Calculated properties

## Ta2Nb9 (space group C2/m)
r²SCAN results
average bond length from Ta to its 8 closest atoms: 2.868 Å

## MoTa9 (space group C2/m)
r²SCAN results
average bond length from Ta to its 8 closest atoms: 2.850 Å

## Nb5Ta3Sc (space group Imm2)
r²SCAN results
average bond length from Ta to its 8 closest atoms: 2.882 Å

## Mo2Ta2W5 (space group Immm)
r²SCAN results
average bond length from Ta to its 8 closest atoms: 2.789 Å

## V4TaSi (space group Cmmm)
r²SCAN results
average bond length from Ta to its 8 closest atoms: 2.633 Å

## TaNb2Mo9 (space group Immm)
r²SCAN results
average bond length from Ta to its 8 closest atoms: 2.759 Å

## FeNb4Ta (space group C2/m)
r²SCAN results
average bond length from Ta to its 8 closest atoms: 2.807 Å
average bond length from Nb to its 8 closest atoms: 2.816 Å